Simulation summary

BiInS2 [R-3m] by r2SCAN+rVV10 => N(E_F) with SOC 0.15 per eV per atom
trigonal Sn2Sb2Te4S [#164] by r2SCAN+rVV10 => N(E_F) with SOC 0.001 per eV per atom